According to HSEsol, sulvanite-type Cu₃TaS₄ [#215] has a calculated band gap of 2.92 eV. Experiment gives it a band gap of 2.75 eV (sulvanite).

At the LDA level, Ba1 Ga2 Pt3 [#191] shows a calculated band gap of 0.00 eV.

At the HSE06 level, ZnC₄H₂O₄·2H₂O [#14] shows a calculated band gap of 4.13 eV.

At the HSE06 level, AsTeS2 [P1] shows a calculated band gap of 0.57 eV.

At the HSE06 level, Cu2HgSnSe3S [Cm] shows a calculated band gap of 0.47 eV.

At the DD-RSH-CAM with spin-orbit coupling level, ZnGaAsS [R3m] shows a calculated band gap of 2.08 eV.

According to HSE06, N1 Nd3 Se3 [#62] (remark: 4f levels left out) has a calculated band gap of 1.73 eV.

At the HSE06 level, Al3 Fe1 [#136] shows a calculated band gap of 0.65 eV.

At the HSE06+D3 level, Au2GeSe2S [Cmc21] shows a calculated band gap of 0.35 eV.

According to r2SCAN, Mg1 O3 Pt1 [#148] has a calculated band gap of 2.51 eV.

At the HSE06 level, Al1 As1 O3 [#148] shows a calculated band gap of 5.11 eV.

At the G0W0 with spin-orbit coupling level, Mg1 N2 Zr1 [#166] shows a calculated band gap of 2.13 eV.

According to HSE06, As1 Bi1 Se2 Te1 [#160] has a calculated band gap of 0.50 eV.

At the DD-RSH-CAM level, pyrochlore Sc₂Si₂O₇ shows a calculated band gap of 7.25 eV.

At the r2SCAN level, Ti4NbGe3 [P-31m] shows a calculated band gap of 0.00 eV.

At the HSE06 level, La4 N4 O1 Sr1 [#139] shows a calculated band gap of 0.92 eV.